I-42d MgGeAs2(100) on Pmc21 AlInN2(100) [wurtzite (11-20)]; r2SCAN+rVV10 with HSE06 band edges; valence band offset of MgGeAs2 with respect to AlInN2 1.95 eV; conduction band offset of MgGeAs2 with respect to AlInN2 0.95 eV
cubic magnesium oxide (100)/cubic zinc sulfide (110) heterostructure; r2SCAN+rVV10 with HSE06 band edges; valence band offset of MgO with respect to ZnS 0.13 eV; conduction band offset of MgO with respect to ZnS 3.42 eV
Fm-3m NaF(100) on Fm-3m PbS(100); r2SCAN+rVV10 with HSE06 band edges; valence band offset of NaF with respect to PbS -4.37 eV
cubic ruthenium ditelluride (111)/rhombohedral alumina(0001) heterostructure; r2SCAN+rVV10 with HSE06 band edges; valence band offset of RuTe2 with respect to Al2O3 0.67 eV; conduction band offset of RuTe2 with respect to Al2O3 -6.82 eV
tetragonal magnesium germanium arsenide (001)/cubic cadmium sulfide (100) heterostructure; r2SCAN+rVV10 (remark: not checked against measurements); valence band offset of MgGeAs2 with respect to CdS 0.84 eV; conduction band offset of MgGeAs2 with respect to CdS 0.54 eV
cubic barium oxide (100)/tetragonal BaCu2O2(001) heterostructure; r2SCAN+rVV10 with HSE06 band edges; valence band offset of BaO with respect to BaCu2O2 -1.01 eV; conduction band offset of BaO with respect to BaCu2O2 -0.37 eV
tetragonal calcium peroxide (001)/hexagonal gallium nitride (10-10) heterostructure; r2SCAN+rVV10 with HSE06 band edges; valence band offset of CaO2 with respect to GaN -0.46 eV; conduction band offset of CaO2 with respect to GaN 1.45 eV
tetragonal silver indium sulfide (110)/cubic zinc selenide (110) heterostructure; hybrid DFT (HSE06) (remark: not checked against measurements); valence band offset of AgInS2 with respect to ZnSe -0.06 eV; conduction band offset of AgInS2 with respect to ZnSe -0.95 eV
I4/mmm SrO2(001) on P-3m1 CaMg2N2(10-11); r2SCAN+rVV10 with HSE06 band edges; valence band offset of SrO2 with respect to CaMg2N2 -2.44 eV; conduction band offset of SrO2 with respect to CaMg2N2 -1.04 eV
silica(100) (P41212)/tetragonal rubidium azide (112) heterostructure; r2SCAN+rVV10 with HSE06 band edges; valence band offset of SiO2 with respect to RbN3 -2.11 eV; conduction band offset of SiO2 with respect to RbN3 -0.11 eV
I-42d CuGaS2(110) on P-4m2 Si3Ge(112) [diamond structure (110)]; r2SCAN+rVV10 with HSE06 band edges (remark: not checked against measurements); valence band offset of CuGaS2 with respect to Si3Ge -0.91 eV; conduction band offset of CuGaS2 with respect to Si3Ge 0.45 eV
cubic aluminum arsenide (110)/tetragonal barium titanate (110) heterostructure; r2SCAN+rVV10 with HSE06 band edges; valence band offset of AlAs with respect to BaTiO3 3.26 eV; conduction band offset of AlAs with respect to BaTiO3 1.95 eV
Fm-3m ZrO2(111) on Fm-3m PbSe(100); r2SCAN+rVV10 with HSE06 band edges; valence band offset of ZrO2 with respect to PbSe -3.01 eV
orthorhombic chromium sulfide bromide (001)/orthorhombic lead(II) oxide (100) heterostructure; r2SCAN+rVV10 with HSE06 band edges; valence band offset of CrSBr with respect to PbO -0.85 eV; conduction band offset of CrSBr with respect to PbO -2.02 eV
F-43m CdTe(110) on Cmc21 Ag2GeS3(100); r2SCAN+rVV10 with HSE06 band edges; valence band offset of CdTe with respect to Ag2GeS3 0.36 eV; conduction band offset of CdTe with respect to Ag2GeS3 0.03 eV
Ibam Ba2ZnSb2(010) on Pnna GeAsSe(001); r2SCAN+rVV10 with HSE06 band edges; valence band offset of Ba2ZnSb2 with respect to GeAsSe 1.78 eV; conduction band offset of Ba2ZnSb2 with respect to GeAsSe 0.12 eV